Simulation summary

[r²SCAN ΔSCF on r²SCAN+rVV10 geometries] amorphous HfO₂ with 6.7 OH groups/nm², Hf atom (in C7H12HfNO; bonded to N, O and 5 C, and to 2 O of the surface) of the adsorbed product of the step O-Hf(C5H5)(NMe2)2* + H2O → O-Hf(C5H5)(NMe2)(OH)* + HNMe2 (earlier: HfCp(NMe2)3 binds at O-H and loses NMe2 as HNMe2), surface coverage 0.84 nm⁻² (remark: not checked against measurements; one small patch, and a learned potential made the glass; the product may have lower forms; less sure for a transition metal in a compound): binding-energy shift of the Hf 4f7/2 photoemission line relative to the Hf site bonded to 3 N and 5 C in the gas-phase HfCp(NMe2)3 precursor = -0.05 eV, initial-state part of the Hf 4f7/2 shift (relative to Hf bonded to 3 N and 5 C in gaseous HfCp(NMe2)3) = 0.61 eV, final-state (screening) part of the Hf 4f7/2 shift (relative to Hf bonded to 3 N and 5 C in gaseous HfCp(NMe2)3) = -0.66 eV